compound & symmetry & theory & result \\
\hline
triclinic SrCd(TeO3)2 & P1, #1 & DFT-r2SCAN & electronic permittivity by r2SCAN 4.02 \\
ScCl3 & R-3 & DFT-HSE06 & calculated least direct gap 5.35 eV \\
tetragonal NaPdSe & P4/nmm, #129 & DFT-r2SCAN & magnetic moment 0.00 μB per atom \\
Sr4H4I3Br & P3m1 & DD-r²SCANH with spin-orbit coupling & excess of the least direct gap over the band gap by DD-r2SCANH 0.62 eV \\
tetragonal KMgP & P4/nmm, #129 & r²SCAN+rVV10 & volume 24.5 Å³ per atom \\
hexagonal Ba3FeN3 & P63/m, #176 & r²SCAN+rVV10 & magnetic moment 0.00 μB per atom \\
rhombohedral BN & R-3m, #166 & optB86b-vdW & magnetic moment 0.00 μB per atom \\
rhombohedral TiTaN3 & R3c, #161 & DFT-r2SCAN & magnetic moment 0.00 μB per atom \\